First-principles data

C4H9N7 (P21/m) by HSE06+D3(BJ) (remark: doubtful) -> hole mass (harmonic mean over directions) 6.168 m_e
Ba2LaTaO6 (R-3), -1.5% biaxial strain in the (11-20) plane by PBEsol (remark: doubtful: the cells may differ in a second way, such as a distortion that only some of them made, so their differences needn't come from the stated change) -> hole mass (harmonic mean over directions) 1.392 m_e, energy relative to the unstrained cell 3.714 meV/atom, mean in-plane stress, positive in tension -2.790 GPa
monoclinic C<sub>14</sub>H<sub>8</sub>Se<sub>2</sub> (P2<sub>1</sub>/c), under biaxial strain of -1% in the (100) plane by LDA -> hole mass (harmonic mean over directions) 3.925 m_e
AgTaO3 (C2/m), at 3 GPa by SCAN (remark: doubtful) -> hole mass (harmonic mean over directions) 1.328 m_e
triclinic In<sub>4</sub>Hf<sub>2</sub>GeO<sub>12</sub> (P1), lattice fixed to that of In<sub>4</sub>Hf<sub>2</sub>SnO<sub>12</sub> by r²SCAN (remark: doubtful) -> hole mass (harmonic mean over directions) 5.383 m_e
tetragonal C<sub>8</sub>H<sub>32</sub>N<sub>4</sub>O<sub>16</sub>P<sub>4</sub> (I-4), at p = 1 GPa by rVV10 (remark: doubtful: two programs disagree under rVV10) -> hole mass (harmonic mean over directions) 8.930 m_e
monoclinic LaAu<sub>2</sub>InO<sub>4</sub> (C2/m) by r²SCAN (remark: doubtful) -> hole mass (harmonic mean over directions) 2.706 m_e
tetragonal Bi<sub>2</sub>OS<sub>2</sub> (P4/nmm) by rev-vdW-DF2 -> hole mass (harmonic mean over directions) 0.214 m_e
orthorhombic N<sub>2</sub>O (dinitrogen monoxide) (Pnma), shear strain of +1.12% between the [001] and [100] directions by rev-vdW-DF2 (remark: doubtful) -> hole mass (harmonic mean over directions) 7.445 m_e
orthorhombic KAlO<sub>2</sub> (potassium aluminate) (Pbca), under biaxial strain of -0.8% in the (001) plane by HLE16 (remark: doubtful) -> hole mass (harmonic mean over directions) 4.448 m_e
monoclinic BeZnSe<sub>2</sub> (Cm) by PBEsol -> hole mass (harmonic mean over directions) 0.341 m_e
rocksaline MgMoN<sub>2</sub>, -0.5% [11-20] uniaxial strain by LDA -> hole mass (harmonic mean over directions) 0.399 m_e, energy relative to the unstrained cell 0.433 meV/atom, uniaxial stress, positive in tension -2.715 GPa
K2NiF4-type calcium orthogermanate, under biaxial strain of +1.5% in the (001) plane by PBEsol -> hole mass (harmonic mean over directions) 1.230 m_e, energy relative to the unstrained cell 3.838 meV/atom, mean in-plane stress, positive in tension 3.508 GPa
tetragonal Cs<sub>2</sub>InCl<sub>5</sub> (P4/mmm), +0.5% [100] uniaxial strain by LDA (remark: doubtful) -> hole mass (harmonic mean over directions) 1.829 m_e
tetragonal Ba<sub>2</sub>La<sub>2</sub>O<sub>5</sub> (P4/mmm) by LDA (remark: doubtful) -> hole mass (harmonic mean over directions) 0.987 m_e
orthorhombic Ta<sub>2</sub>MoO<sub>8</sub> (Cmm2) by SCAN -> hole mass (harmonic mean over directions) 2.331 m_e